Calculated properties

formula & symmetry & system & theory & computed band gap [eV] \\
\hline
triclinic Al$_8$C$_2$S$_3$O$_5$ & P1, No. 1 & - & r2SCAN0 & 4.61 \\
tetragonal CoNi$_4$ & I4/m, No. 87 & (101) facet, 8.8 Å film & PBEsol & 0.00 \\